Q: What does DFT-PBEsol give for tetragonal RuMn₇ (space group I4/mmm) (remark: not the ground state; doubtful)?
A: The density of states within about 0.2 eV of the Fermi energy is 1.473 states/eV per atom.

Q: What does DFT-r2SCAN give for rhombohedral Hg₄PbMg₂Te₇ (space group R3m)?
A: The calculated bandgap is 0.27 eV.